compound  space group  case  functional  remark  result  expt.
monoclinic Ni3Al4(001) surface  C2/m, #12  13.7 Å thick  DFT-PBE  -  electronic density of states near the Fermi level (within about 0.2 eV) 0.516 states/eV per atom  -
monoclinic TiPtSe3Te  Cm, #8  nanosheet, 2L  PBE+D3(BJ)  -  electronic density of states near the Fermi level (within about 0.2 eV) 0.241 states/eV per atom  -
CaF2-type nickel disilicide  -  -  AM05  -  electronic density of states near the Fermi level (within about 0.2 eV) 0.303 states/eV per atom; Fermi-surface average of v_F 6.870 10⁵ m/s  -
1T-platinum diselenide  P-3m1, #164  -  PBE+D3(BJ)  -  electronic density of states near the Fermi level (within about 0.2 eV) 0.240 states/eV per atom  -
rhombohedral bismuth  R-3m, #166  -  DFT (LDA)  doubtful  electronic density of states near the Fermi level (within about 0.2 eV) 0.077 states/eV per atom  -
orthorhombic TiVO4(010) surface  Cmmm, #65  13.2 Å thick  DFT (LDA)  -  electronic density of states near the Fermi level (within about 0.2 eV) 0.424 states/eV per atom; electron spin polarization in an energy window around E_F 97.22 %; highest spin magnetic moment among all atomic sites 1.027 Bohr magnetons  -
Ni2GeSi  P21/m  (010) surface, 5.1 Å film  DFT-PBE  -  electronic density of states near the Fermi level (within about 0.2 eV) 0.538 states/eV per atom  -
tellurium (Te)  -  (100) slab, thickness ≈ 11 Å, Se substituted for the outermost Te  WC  doubtful  electronic density of states near the Fermi level (within about 0.2 eV) 0.466 states/eV per atom  -
orthorhombic vanadium-gallium (V3Ga)  Cmmm, #65  (010) slab, 4.2 Å thick  DFT-PBE  -  electronic density of states near the Fermi level (within about 0.2 eV) 1.111 states/eV per atom  -
ordered W0.5Mo0.5Ge  -  (10-10) slab, thickness ≈ 8 Å, Si substituted for the outermost Ge  DFT-PBE  -  electronic density of states near the Fermi level (within about 0.2 eV) 0.704 states/eV per atom  -
CoPd  R-3m  -  DFT-PBE  -  electronic density of states near the Fermi level (within about 0.2 eV) 1.172 states/eV per atom; Fermi-surface average of v_F 3.371 10⁵ m/s; electron spin polarization in an energy window around E_F -75.78 %; highest spin magnetic moment among all atomic sites 2.024 Bohr magnetons  CoPd (phase not stated): ordered moment 1.97 μB (for Co, neutron diffraction)
cubic CoCu2(110) surface  Fm-3m, #225  7.8 Å thick  DFT-PBEsol  -  electronic density of states near the Fermi level (within about 0.2 eV) 1.633 states/eV per atom; electron spin polarization in an energy window around E_F -81.40 %; highest spin magnetic moment among all atomic sites 1.856 Bohr magnetons  -